Calculated properties

- antipolar Pbca ZrO<sub>2</sub> (100) slab in vacuum (6 cation layers), indexed on a 10.1 × 5.3 × 5.1 Å cell, with 2 H2O taken up on each face per 27 Å² cell: r2SCAN+rVV10 (remark: not checked against measurements) mean QTAIM charge of the cations in cation plane 1 from the surface (top and bottom averaged) 2.69 e, mean QTAIM charge of the cations in cation plane 2 from the surface (top and bottom averaged) 2.68 e, mean QTAIM charge of the cations in cation plane 3 from the surface (top and bottom averaged) 2.68 e
- a free-standing (001) film of 6 cation layers cut from polar orthorhombic (Pca21) Hf0.5Zr0.5O2, polar axis c, Hf and Zr in alternate planes, with 2 × (F⁻ added on the positive face and O replaced by F on the negative face) per 26 Å² cell, faces named by its polarization as cut: r2SCAN+rVV10 (remark: not checked against measurements; the film left that phase as it relaxed, and what it became depends on the search) mean Bader charge of the cations in cation layer 1 from the face the polarization points toward 2.68 e, mean Bader charge of the cations in cation layer 2 from the face the polarization points toward 2.66 e, mean Bader charge of the cations in cation layer 3 from the face the polarization points toward 2.66 e, mean Bader charge of the cations in cation layer 4 from the face the polarization points toward 2.66 e, mean Bader charge of the cations in cation layer 5 from the face the polarization points toward 2.66 e, mean Bader charge of the cations in cation layer 6 from the face the polarization points toward 2.68 e